Simulation summary

Task: estimate the r2SCAN meta-GGA result for Sr5Ga9 [R-3m].
Answer: d_NN(Ga–Ga) 2.64 Å and NN Sr–Ga separation 3.21 Å

Q: What does r2SCAN meta-GGA give for Cu₂InSr₂ [C2/c]?
A: The d_NN(Cu–Cu) is 2.52 Å, the NN Cu–In separation is 2.81 Å and the NN Sr–Cu separation is 3.22 Å.

Q: What does r2SCAN meta-GGA give for Zn2GaSbO6 [R3]?
A: The NN Ga–O separation is 1.95 Å, the NN Sb–O separation is 1.97 Å and the NN Zn–O separation is 1.99 Å.

Task: estimate the r2SCAN+U result for Na2LiVCl6 [R3].
Answer: NN V–Cl separation 2.39 Å, NN Li–Cl separation 2.49 Å and NN Na–Cl separation 2.74 Å